First-principles data

formula & space group & case & method & remark & result & observed \\
\hline
SrCuSnO$_4$ & #107 & - & WC & - & calculated band gap 0.00 eV & - \\
cubic perovskite cesium cadmium fluoride & - & - & GW (G₀W₀@PBE) & - & calculated smallest direct gap 7.477 eV & - \\
Al$_2$B$_3$N$_5$ & #160 & - & GGA-PBEsol & - & density 3.386 g/cm³; mean distance to the nearest neighbour 1.622 Å; lattice constant a 2.783 Å; lattice constant c 34.30 Å; mean distance from the Al site to its first shell of neighbours 1.793 Å & - \\
ordered Cd$_{0.2}$Mg$_{0.8}$O & #119 & +1.6% equibiaxial strain in (001), other strain components zero & GGA-PBEsol & - & electron effective mass 0.33 electron masses & - \\
ordered Cd$_{0.75}$Zn$_{0.25}$Te & #215 & - & DFT-LDA & - & Poisson's ratio (Hill average) 0.357; longitudinal speed of sound in a polycrystal 3.433 km/s; transverse speed of sound in a polycrystal 1.620 km/s; elastic Debye temperature 171.4 K & - \\
NbWS$_3$Se & #156 & - & DFT-LDA & - & volume 18.2 Å³ per atom & - \\
Li2NiW2O8 & P-1 & -1.5% biaxial strain in the (010) plane, other dimensions held & GGA-PBEsol & - & magnetic moment 0.15 μB per atom & - \\
Sb4S3Te3 & Immm & - & GGA-PBEsol & - & formation energy 0.05 eV per atom & - \\
SrCaC2O6 & Pmc21 & +1.5% biaxial strain in the (001) plane & GGA-PBE & doubtful & hole mass (harmonic mean over directions) 4.014 m_e & - \\
HfTiRu2O8 & P2/m & +2.4% uniaxial strain along [100], other dimensions held & GGA-PBEsol & - & energy relative to the unstrained cell 5.081 meV/atom; uniaxial stress, positive in tension 6.649 GPa & - \\
W3Ag2 & Fmmm & -1.2% biaxial strain in the (100) plane & PET-MAD-S 1.6 (machine-learned potential) & - & volume 16.2 Å³ per atom & - \\
calcium fluoride & #26 & - & GGA-PBE & - & calculated smallest direct gap 6.642 eV & CaF2 (fluorite, Fm-3m): smallest direct gap = 11.7 eV (single crystal, Γ15-Γ1 interband transition, above exciton peak, reflection spectra) \\
Ta2VNbO10 & Amm2 & - & MS2 & doubtful & hole mass (harmonic mean over directions) 4.103 m_e & - \\
VCoB$_2$ & #119 & - & GGA-PBEsol & - & formation energy -0.66 eV per atom & - \\
TaNb$_2$P$_3$ & #8 & -3% uniaxial deformation along [010] & MACE-MPA-0+D3(BJ) (machine-learned potential) & - & volume 14.9 Å³ per atom & - \\
NaScHf$_2$O$_6$ & #121 & - & GGA-PBEsol & - & density 7.114 g/cm³; mean distance to the nearest neighbour 2.125 Å; lattice constant a 5.458 Å; lattice constant c 8.164 Å; mean distance from the Sc site to its 4 nearest neighbours 2.133 Å & - \\
corundum-type titanium sesquioxide & - & (10$\bar{1}$0) plane strained biaxially by +2% & MACE-MPA-0 (machine-learned potential) & - & energy relative to the unstrained cell 5.609 meV/atom; mean in-plane stress, positive in tension 4.481 GPa & - \\
TaMoC2 & P4/mmm & +2% uniaxial strain along [110] & r2SCAN+D3(BJ) & - & volume 10.8 Å³ per atom & - \\
orthorhombic SSeTeZn3 & Imm2 & - & optB88-vdW & doubtful: it includes the strain energy of another functional's geometry & formation energy -0.64 eV per atom & - \\
CdI2-type MgI2 & P-3m1 & +0.8% biaxial strain in the (0001) plane & r2SCAN+D3(BJ) & - & lowest optical phonon at the zone centre (negative if imaginary) 66.16 cm⁻¹ & - \\
HfTiMo2Si8 & Pm & - & r²SCAN & - & density of states within about 0.4 eV of the Fermi level 0.371 states/eV per atom & - \\
Hf$_2$Ti$_2$VN$_5$ & #166 & -3% uniaxial deformation along [11$\bar{2}$0] & PET-OMAD-S (machine-learned potential) & - & energy relative to the unstrained cell 9.668 meV/atom; uniaxial stress, positive in tension -10.35 GPa & - \\
ordered Mg$_{0.5}$Zn$_{0.5}$O & #156 & - & GGA-PBEsol & - & electron effective mass 0.25 electron masses & - \\
AgO$_4$I & #121 & (001) plane strained biaxially by -2% & PBE+D3(BJ) & without LO-TO splitting & highest zone-center phonon 761 cm⁻¹ & - \\